DFT results

Sm2MgGe2 (P4/mbm, no. 127) by r2SCAN meta-GGA -> shear modulus of elasticity 56.9 GPa, modulus of elasticity 136 GPa, ν 0.20, D_calc 6.63 g/cm³, incompressibility K 74.4 GPa, universal anisotropy index A^U 0.54
Rh3Zn2Sn (P4/mmm, no. 123) by r2SCAN meta-GGA -> shear modulus of elasticity 79.1 GPa, modulus of elasticity 208 GPa, ν 0.32, D_calc 10.7 g/cm³, incompressibility K 188 GPa, universal anisotropy index A^U 0.22